Simulation summary

Mn6InO8 (space group R-3m); PBE+U; enthalpy of formation -1.75 eV per atom
Sr₃VSbBi₂ (space group Cmce, #64); PBE; enthalpy of formation -0.61 eV per atom
Sc₂TaAsN₄ (space group P-6m2, #187); PBEsol (remark: doubtful: it includes the strain energy of another functional's geometry); enthalpy of formation -1.40 eV per atom
ordered Hf₀.₇₅Zr₀.₂₅Se₂ (space group C2/m, #12); PET-MAD-S 1.6 (machine-learned potential); enthalpy of formation -1.43 eV per atom
Ti₃FeAl₂B (space group Fd-3m, #227); PBE; enthalpy of formation -0.46 eV per atom
RuNiGeSi (space group Pmn21); SevenNet-l3i5 (machine-learned potential); enthalpy of formation -0.45 eV per atom
HfZrSnO6 (space group P3m1); PBE; enthalpy of formation -2.75 eV per atom
CoInCu (space group P3m1, #156); PBE; enthalpy of formation 0.43 eV per atom
ordered InGa₀.₅Al₀.₅O₃ (space group P-6m2, #187); r2SCAN; enthalpy of formation -2.26 eV per atom
Tl₅Sb₄Bi (space group I-4m2, #119); PBE; enthalpy of formation 0.15 eV per atom
AuHg₃ (space group Pm-3m, #221); PBEsol; enthalpy of formation 0.10 eV per atom
CsCrAs₂O₇ (space group P-1, #2); PBE+U; enthalpy of formation -1.97 eV per atom
ScVC₂ (space group R-3m, #166); PBE; enthalpy of formation -0.51 eV per atom
Li₂TiWO₆ (space group R3, #146); optB88-vdW (remark: doubtful: it includes the strain energy of another functional's geometry); enthalpy of formation -2.74 eV per atom
TaWC₂ (space group R-3m, #166); PBE (remark: doubtful: it includes the strain energy of another functional's geometry); enthalpy of formation -0.19 eV per atom
FeZnTe₂ (space group R3m, #160); PBEsol (remark: not the ground state); enthalpy of formation 0.04 eV per atom